DFT results

trigonal Sb(SO₄)₂ (space group P3̄m1, trigonal) was studied in r²SCAN+rVV10, where its S quadrupolar coupling magnitude equals 9.25 MHz and its highest-frequency S NQR line equals 4.63 MHz.

trigonal intermetallic NaLi₂YBi₂ (space group P3̄m1, trigonal) was studied in r²SCAN, where its Li quadrupolar coupling magnitude equals 0.046 MHz, its highest-frequency Li NQR line equals 0.023 MHz, its electric field gradient Vzz at Y equals -0.89 ×10²¹ V/m², its Y quadrupolar asymmetry parameter ηQ equals 0.00, its electric field gradient Vzz at Bi equals 3.30 ×10²¹ V/m² and its Bi quadrupolar asymmetry parameter ηQ equals 0.00.

rhombohedral intermetallic Sc₂Au₄ZnSn (space group R3̄m, rhombohedral) was studied in r²SCAN, where its Zn quadrupolar coupling magnitude equals 4.02 MHz, its highest-frequency Zn NQR line equals 1.21 MHz, its electric field gradient Vzz at Sn equals 2.44 ×10²¹ V/m² and its Sn quadrupolar asymmetry parameter ηQ equals 0.00.

tetragonal intermetallic TiTaNiPd (space group P4mm, tetragonal) was studied in r²SCAN, where its Ta quadrupolar coupling magnitude equals 900 MHz, its highest-frequency Ta NQR line equals 193 MHz, its electric field gradient Vzz at Ni equals -4.86 ×10²¹ V/m², its Ni quadrupolar asymmetry parameter ηQ equals 0.00, its Ni quadrupolar coupling magnitude equals 19.1 MHz and its highest-frequency Ni NQR line equals 9.53 MHz.

tetragonal strontium nickel palladium antimonide SrNiPdSb₂ (space group P4/nmm, tetragonal) was studied in r²SCAN, where its Ni quadrupolar coupling magnitude equals 3.78 MHz, its highest-frequency Ni NQR line equals 1.89 MHz, its electric field gradient Vzz at Pd equals -2.75 ×10²¹ V/m², its Pd quadrupolar asymmetry parameter ηQ equals 0.00, its Pd quadrupolar coupling magnitude equals 43.9 MHz and its highest-frequency Pd NQR line equals 13.2 MHz.

tetragonal Cs₂NpS₂Cl₂ (space group I4/mmm, tetragonal) was studied in r²SCAN+rVV10, where its S quadrupolar coupling magnitude equals 2.12 MHz, its highest-frequency S NQR line equals 1.07 MHz, its electric field gradient Vzz at Cl equals 3.55 ×10²¹ V/m², its Cl quadrupolar asymmetry parameter ηQ equals 0.01, its Cl quadrupolar coupling magnitude equals 7.02 MHz and its highest-frequency Cl NQR line equals 3.51 MHz.

Within r²SCAN+U, rhombohedral rubidium neptunium zirconium oxide Rb₂Np₃ZrO₁₂ (space group R3̄m, rhombohedral) is found to have a Zr quadrupolar coupling magnitude of 7.16 MHz and a highest-frequency Zr NQR line of 2.15 MHz.

Hf3ZnO (space group Cmcm) was studied in r²SCAN, where its O quadrupolar coupling magnitude equals 0.755 MHz and its highest-frequency O NQR line equals 0.210 MHz.

hexagonal intermetallic SrMn₂Pt₃ (space group P6/mmm, hexagonal) was studied in r²SCAN, where its Mn quadrupolar coupling magnitude equals 57.7 MHz and its highest-frequency Mn NQR line equals 17.3 MHz.

rhombohedral intermetallic SrNi₂Zn (space group R3m, rhombohedral) was studied in r²SCAN, where its Zn quadrupolar coupling magnitude equals 27.5 MHz and its highest-frequency Zn NQR line equals 8.25 MHz.

monoclinic Ca₂Mn₂C₂N (space group C2/m, monoclinic) was studied in r²SCAN, where its Mn quadrupolar coupling magnitude equals 26.8 MHz, its highest-frequency Mn NQR line equals 7.99 MHz, its electric field gradient Vzz at C equals -1.14 ×10²¹ V/m², its C quadrupolar asymmetry parameter ηQ equals 0.85, its electric field gradient Vzz at N equals -0.99 ×10²¹ V/m² and its N quadrupolar asymmetry parameter ηQ equals 0.70.

Ba2ZrWO6 (space group I4/mmm) was studied in r²SCAN+U, where its Zr quadrupolar coupling magnitude equals 11.8 MHz, its highest-frequency Zr NQR line equals 3.53 MHz, its electric field gradient Vzz at W equals -16.2 ×10²¹ V/m² and its W quadrupolar asymmetry parameter ηQ equals 0.00.

Within r²SCAN, Ca2ScRh4As3 (space group P-4m2) is found to have a Sc quadrupolar coupling magnitude of 8.27 MHz and a highest-frequency Sc NQR line of 1.77 MHz.

Within r²SCAN, tetragonal intermetallic Ti₂Bi (space group I4/mmm, tetragonal) is found to have a Bi quadrupolar coupling magnitude of 13.6 MHz and a highest-frequency Bi NQR line of 2.26 MHz.

Within r²SCAN, CaSO3 (space group P21/c) is found to have a S quadrupolar coupling magnitude of 35.1 MHz and a highest-frequency S NQR line of 17.6 MHz.

Within r²SCAN, Mg2MnPd5 (space group Pbam) is found to have a Mn quadrupolar coupling magnitude of 14.2 MHz and a highest-frequency Mn NQR line of 4.20 MHz.